Computed values

Compound & Symmetry & System & Method & Remark & Result \\
\hline
non-crystalline In–Ga–Zn oxide with [In]:[Ga]:[Zn] = 2:1:3 & - & Zn atom (bonded to 3 O; 3.80 Å from the defect) at an O vacancy holding one H (charge +1; as H on metal; the missing O was bonded to 3 In and 1 Zn; nearest metals In at 2.0 Å, In at 2.1 Å, Zn at 2.5 Å, In at 2.6 Å and Zn at 3.2 Å) & r2SCAN & such values missed their lab check; a learned potential made the glass & quadrupole coupling C_Q of ⁶⁷Zn 50.8 MHz; field-gradient asymmetry η 0.71 \\
α-quartz SiO$_{2}$(10-10) with 7.6 vicinal SiOH/nm² & - & band of the rock of CH3 bonded to Si (mixed with the antisymmetric Si-C stretch of CH3 bonded to Si; the 2nd highest in wavenumber of 3 such; 2 modes per cell) at the reacting site after the step O-H* + SiMe3(NMe2) → O-SiMe3* + HNMe2, computational cell 1.3 nm² in area & r2SCAN+rVV10 & the product may have lower forms & share of the named motion in the band 57 % \\
clean (001) face of HfO$_{2}$ in the monoclinic phase & - & surface Hf atom (bonded to 5 O, and to N of the adsorbate; 0.8 Å below the adsorbate-free surface's top heavy atom) beside intact adsorbed NH3, surface concentration Γ = 0.95 nm⁻² & r2SCAN ΔSCF on r2SCAN+rVV10 geometries & its lab check passed, but had no case like this; the surface is metastable, as it has a lower form; its calibration, in a metal, may not carry over; less sure for a transition metal in a compound & core-level Hf 4f7/2 binding energy (from the vacuum level of the adsorbate-free surface, calibrated to one measured line) 22.13 eV \\
intermediate in the aqueous cleavage of the Si-Si bond of Si(SiH3)F2-SiH3 (a cluster model of silicon) by H3PO4 & - & 3 further explicit waters, etchant at 1 mol/L, associative path; at this point: adduct & B3LYP-D4/C-PCM & - & Si-O distance (new bond) 2.445 Å; angle between the new bond and the bond to the leaving group 74 degrees \\
amorphous GaZnO_x (Ga/Zn = 5/1) & - & O atom (bonded to 3 Ga; 2.84 Å from the defect) at interstitial H (charge -1; as a hydroxyl; nearest metals Ga at 2.5 Å, Ga at 2.8 Å, Ga at 2.8 Å, Ga at 2.8 Å and Zn at 3.2 Å) & LAK on r2SCAN geometries & such values missed their lab check; a learned potential made the glass; metals trap two of the electrons & quadrupole coupling C_Q of ¹⁷O 5.17 MHz \\
Si-terminated Mo$_{5}$Si$_{3}$(110) slab with adsorbed cyclo[CH$_{2}$CH$_{2}$CH$_{2}$CH$_{2}$CH$_{2}$] & - & - & rev-vdW-DF2 & this method missed its lab check & adsorption energy (negative if bound) -0.45 eV; formation energy (against CH4(g) and H2(g)) 3.00 eV \\
CuAu-ordered GaAlAs2 & P-4m2 & Rh on Al's site, an ordered alloy & r2SCAN & - & Bader charge of the Rh atom (defect charge +2) -0.04 e; Bader charge of the Rh atom (defect charge +1) -0.04 e; Bader charge of the Rh atom (defect charge -1) -0.01 e; Bader charge of the Rh atom (defect charge -2) -0.14 e \\
ordered Hf$_{0.5}$Zr$_{0.5}$O$_{2}$ & Pc & Mg–vacancy complex (MgHf–VO), polar orthorhombic phase, Hf and Zr in alternate (001) planes, charge -1, spin 1/2, on the O site with 2 Hf and 1 Zr at a mean 2.11 Å, about C1 symmetry, nucleus: O with 2 Hf at 2.12 to 2.24 Å and 2 Zr at 2.15 to 2.23 Å, 2.23 Å from the atom with the most spin & r2SCAN on HSE06 geometries & - & quadrupole coupling eQVzz/h of ¹⁷O -1.34 MHz; net spin on the atom (in its Voronoi cell) 0.011 electrons \\
freestanding (011)-oriented nonpolar Pbcn ZrO$_{2}$ thin film with a thickness of 7 cation layers & - & indices in the a, b, c = 5.0, 5.6, 5.2 Å setting, adsorbate-free & HSE06 on r2SCAN+rVV10 geometries & this method missed its lab check; the Pbcn crystal isn't quite a minimum; it may have no barrier to the lower form; only metastable; the k-mesh can miss a band edge & ionisation energy (from the bulk band edge, mean of both faces) 7.12 eV \\
AlClI$_{2}$ on Al/Cu-terminated θ-CuAl$_{2}$(101) & - & - & detailed balance with unit sticking on RPBE//rev-vdW-DF2 & the same calculation in rev-vdW-DF2 missed its lab check on binding energies; some starts fell apart, so it may be short-lived & log10 of the desorption rate constant in s⁻¹ (200 °C) 7.9; log10 of the desorption rate constant in s⁻¹ (300 °C) 9.4; log10 of the desorption rate constant in s⁻¹ (400 °C) 10.4 \\
amorphous InGaO_x (In/Ga = 1/1) & - & In atom (bonded to 6 O at 2.06 to 2.29 Å), quenched structure 7, no defects & HSE06 on r2SCAN geometries & such values missed their lab check, which had only other elements; a learned potential made the glass & quadrupole coupling C_Q of ¹¹⁵In 75 MHz \\
cubic ordered AlSb$_{0.75}$As$_{0.25}$ & P-43m & Cl at the As position (ClAs), ordered alloy & r2SCAN+rVV10 with HSE06 band edges & spin-orbit coupling matters here, and is left out & transition level above valence band (+2/0) 0.83 eV; transition level below conduction band (+2/0) 0.59 eV \\